Calculated properties

At the detailed balance with unit sticking on optB88-vdW//rev-vdW-DF2 level, AlCl₃ adsorbed on Al/Cu-terminated θ-CuAl₂ (101) slab (remark: the same calculation in rev-vdW-DF2 missed its lab check on binding energies) shows a log10(k<sub>d</sub>/s⁻¹) for desorption at 200 °C of -0.4, a log10(k<sub>d</sub>/s⁻¹) for desorption at 300 °C of 2.4 and a log10(k<sub>d</sub>/s⁻¹) for desorption at 400 °C of 4.3. According to PBE0-D3(BJ) on r2SCAN+rVV10 geometries, the reaction La-O + NH3 → La-NH2 + H-O of one molecule with one La-O bond in La<sub>2</sub>O<sub>3</sub> (amorphous) (one 2.55 Å bond, chosen for its low-lying saddle point, between the attacked La (bonded to 6 O) and the leaving O (bonded to 4 La, at 89°, 94° and 122° to the bond)) (remark: barely checked against measurements; a learned potential made the glass; other bonds change too; probably about 0.2 eV too low, to judge by coupled cluster on molecules; the search is unsure in glasses with a metal; next to no barrier is left with zero-point energy; the attacked bond doesn't fully break) has an activation energy E<sub>a</sub> from the lowest-energy pre-reaction state at the bond of 0.08 eV. At the binary-encounter-Bethe (BEB) theory on G0W0 levels//ωB97X-D3(BJ) level, gaseous SnS (name: tin monosulfide) (remark: not checked against measurements) shows a total electron ionization cross section at 70 eV of 8.85 Å², a total electron ionization cross section at 100 eV of 7.94 Å², a total electron ionization cross section at 200 eV of 5.61 Å², a total electron ionization cross section at 500 eV of 3.02 Å² and a total electron ionization cross section at 1000 eV of 1.76 Å². At the HSE level, C on O's site next to C on Si's site in α-quartz SiO2 (space group P3221) (in its lowest form at each charge) (remark: the supercell may bias an open shell's anisotropy; depends on the cell's size; not checked against measurements) shows an ε(+1/0) − E<sub>VBM</sub> at ΔV/V = -1.5% (hydrostatic) of 3.354 eV, an ε(+1/0) − E<sub>VBM</sub> at ΔV/V = +1.5% (hydrostatic) of 3.258 eV, an ε(+1/0) − E<sub>VBM</sub> at -2% biaxial (001) strain of 3.441 eV, an ε(+1/0) − E<sub>VBM</sub> at +2% biaxial (001) strain of 3.190 eV, a (+1/0) charge transition level above the VBM at -1% strain under uniaxial stress along [100], most favorable defect orientation of 3.353 eV and a (+1/0) charge transition level above the VBM at +1% strain under uniaxial stress along [100], most favorable defect orientation of 3.255 eV.